{"compound": "SiO2(101) (α-cristobalite, 4.9 single silanols/nm²)", "system": "band of the symmetric C-H stretch of CH3 bonded to Si (3 modes per cell) at the reacting site before the step O-SiMe3* + SiH2Cl2 → O-SiH2Cl* + SiMe3Cl (earlier: SiMe3(NMe2) binds at O-H and loses NMe2 as HNMe2), cell covering 1.6 square nanometres", "method": "rev-vdW-DF2", "remark": "not checked against measurements", "infrared intensity (per cell, field normal to the surface) [km/mol]": 2.5}
{"compound": "CH3O(ads) on Ti5Si3(0001), mixed Si–Ti termination", "system": "1.44 nm² of surface per periodic cell", "method": "RPBE//rev-vdW-DF2", "remark": "not checked against measurements", "mean formation energy per adsorbate (6.9 per nm², against CH4(g), H2O(g) and H2(g)) [eV]": 0.35, "mean formation energy per adsorbate (8.3 per nm², against CH4(g), H2O(g) and H2(g)) [eV]": 0.54, "mean formation energy per adsorbate (9.0 per nm², against CH4(g), H2O(g) and H2(g)) [eV]": 0.76}
{"compound": "one F atom on free-standing monolayer 1H-WSe2 lacking two Se atoms, one from each face and as near each other as possible", "system": "translocation transition state", "method": "r²SCAN+rVV10", "remark": "bonds of the sheet break open", "net spin moment [μB]": 1}
{"compound": "β-Si3N4(0001) with NH2 and NH coverages of 6.0 and 6.0 nm⁻²", "system": "band of the twist of NH2 bonded to Hf and Si (mixed with the rock of NH2 bonded to Hf and Si; the lower in wavenumber of 2 such; one mode per cell) at the reacting site before the step N-H* + N-Hf(NH2)3* → (N)2Hf(NH2)2* + NH3 (earlier: HfCl4 binds at N-H and loses Cl as HCl, then NH3 replaces the grafted group's Cl with NH2, releasing HCl (three times)), cell covering 1.5 square nanometres", "method": "r²SCAN+rVV10", "remark": "such values missed their lab check in r2SCAN+rVV10", "harmonic wavenumber [cm-1]": 901}
{"compound": "bare (100)-oriented germanium surface with asymmetric dimers in a primitive (2×2) pattern", "system": "C atom (bonded to H and 2 C; one of 2 alike) of intact adsorbed thiophene, coverage = 0.78/nm2", "method": "PBEsol ΔSCF on r²SCAN+rVV10 geometries", "remark": "not checked against measurements; less sure, as electrons probably drifted into a level that the hole pulls down", "core-level C 1s binding-energy shift (relative to C bonded to H and 2 C in gaseous thiophene) [eV]": -1.49}
{"compound": "amorphous 2:1:2 indium-gallium-zinc oxide", "system": "Zn atom (bonded to 4 O at 1.87 to 2.23 Å), pristine, quenched model 5", "method": "r2SCAN", "remark": "such values missed their lab check; a learned potential made the glass", "quadrupole coupling C_Q of ⁶⁷Zn [MHz]": 31.2, "field-gradient asymmetry η": 0.69}
{"compound": "GaN(0001) surface with Cl at three-quarter coverage with respect to the top Ga layer", "system": "one impact of a neutral 25 eV Ar atom, normal incidence, aimed 0.1 Å from the highest atom (Cl), path passing 0.13 Å from Cl 2.1 Å above the top and 0.40 Å from Ga at the top, slab at 0 K, at peak force on the projectile", "method": "r²SCAN+rVV10 on r²SCAN geometries", "remark": "not checked against measurements; one trajectory, not a mean", "potential energy (relative to the slab at rest and the projectile far away) [eV]": 13.34}
{"compound": "non-crystalline In-Zn oxide of metal composition In:Zn = 2:1", "system": "In atom (bonded to 5 O; 3.87 Å from the defect) at an O vacancy (charge +2; the missing O was bonded to 4 In; nearest metals In at 2.1 Å, In at 2.3 Å, In at 2.5 Å, In at 2.6 Å and In at 3.3 Å)", "method": "r2SCAN", "remark": "such values missed their lab check, which had only other elements; a learned potential made the glass", "quadrupole coupling C_Q of ¹¹⁵In [MHz]": -189, "field-gradient asymmetry η": 0.41}
{"compound": "Zr2Al2O7 glass", "system": "reaction Zr-O + H2 → Zr-H + H-O of one molecule with one Zr-O bond, one representative bond of length 2.17 Å between the attacked Zr (bound to 7 O) and the departing O (bound to 1 Al and 2 Zr, at 97° and 107° to the bond)", "method": "r²SCAN on r²SCAN+rVV10 geometries", "remark": "not checked against measurements; a learned potential made the glass; the search is unsure in glasses with a metal", "energy of the molecule beside the bond before it reacts (relative to the free gas and the empty glass) [eV]": 0.66}
{"compound": "monoclinic hafnia", "system": "La_Hf-H_i complex, charge 0, C1 symmetry, local vibrational mode: the 2nd highest of 2, a bend or wag of H across its bond to O", "method": "r2SCAN", "share of the mode's kinetic energy (on the defect's H)": 0.88, "share of the mode's kinetic energy (on an O 0.98 Å from the defect's H)": 0.06}
{"compound": "MgZnO2, Pmc2₁ phase, with 6.25% of Zn replaced by W (1.3 × 10^21 cm^-3)", "system": "ordered alloy, periodic array of neutral dopants, at the undoped r2SCAN lattice, site symmetry 1, no spin-orbit coupling", "method": "LAK on r²SCAN geometries", "remark": "not checked against measurements; another form is close in energy, and other methods may prefer it", "calculated mean energy of the lowest majority-spin W d level in the gap (above the valence band edge) [eV]": 1.77, "calculated bottom of the lowest majority-spin W d level in the gap (above the valence band edge) [eV]": 1.62, "calculated top of the lowest majority-spin W d level in the gap (above the valence band edge) [eV]": 1.93, "filling of the lowest majority-spin W d level in the gap [%]": 100, "share on W of the lowest majority-spin W d level in the gap [%]": 60}
{"compound": "amorphous 1:1:2 indium-gallium-zinc oxide", "system": "O atom (bonded to 2 In, 1 Ga and 1 Zn; 2.86 Å from the defect) at an O vacancy (charge +2; the missing O was bonded to 2 In and 2 Zn; nearest metals Zn at 2.3 Å, In at 2.3 Å, In at 2.4 Å, Zn at 2.9 Å and Zn at 3.2 Å)", "method": "LAK on r²SCAN geometries", "remark": "such values missed their lab check; a learned potential made the glass; includes a lasting rearrangement of the glass", "quadrupole coupling C_Q of ¹⁷O [MHz]": 2.54}
{"compound": "β-Ga2O3", "space_group": "C2/m", "system": "Mg on Ga's site next to Si on Ga's site, charge +1, spin 1/2, on the Ga site with 4 O at a mean 1.84 Å and the Ga site with 6 O at a mean 2.00 Å, about C1 symmetry, nucleus: Ga with 4 O at 1.81 to 1.92 Å, 1.92 Å from the atom with the most spin", "method": "r²SCAN on HSE06 geometries", "quadrupole coupling eQVzz/h of ⁶⁹Ga [MHz]": 31.8, "net spin on the atom (in its Voronoi cell) [electrons]": -0.007}
{"compound": "hydroxyl-covered MgO(111) bearing 13.1 bridge-bonded OH per nm²", "system": "surface O atom (bonded to 3 Mg, and to B of the adsorbate; 0.3 Å above the adsorbate-free surface's top heavy atom) beside intact adsorbed BCl3, coverage = 1.09/nm2", "method": "r²SCAN ΔSCF on r²SCAN+rVV10 geometries", "remark": "its lab check passed, but had no case like this; a bond of the surface opens", "core-level O 1s binding energy (from the vacuum level of the adsorbate-free surface, calibrated to one measured line) [eV]": 533.61, "core-level O 1s binding-energy shift (relative to the substrate's own line) [eV]": 1.38, "initial-state part of the O 1s shift (relative to the substrate's own line) [eV]": 1.20, "final-state (screening) part of the O 1s shift (relative to the substrate's own line) [eV]": 0.18}
{"compound": "Ga7AlAs8", "space_group": "F-43m", "system": "interstitial Si, an ordered alloy, with the pure elements as reservoirs", "method": "r²SCAN with HSE06 band edges", "remark": "a lower state may be missing; not checked against measurements", "formation energy with Fermi level in mid gap [eV]": 4.08, "most stable charge with Fermi level in mid gap [e]": 2}
{"compound": "the aqueous cleavage of the Si-O bond of SiF3-OSiH3 (a cluster model of SiO2) by acetic acid", "system": "3 further explicit waters, etchant at 1 mol/L, an alternative to the lowest path found, associative path", "method": "ωB97M-V/C-PCM//B3LYP-D4", "remark": "this method missed its lab check; a structure keeps a stray imaginary mode", "Gibbs energy barrier at 25 °C (largest rise from the reactants or any minimum reached first) [kJ/mol]": 73.1}